First-principles data

Compound & Symmetry & Theory & Result \\
\hline
PdPtSb6 & C2/m & r2SCAN+rVV10 & states at the Fermi level 0.59 per eV per atom \\
Sc$_2$O$_2$Te & P6$_3$/mmc & DFT-r2SCAN & nearest neighbours (Sc–O) 2.10 Å; nearest neighbours (Sc–Te) 2.99 Å \\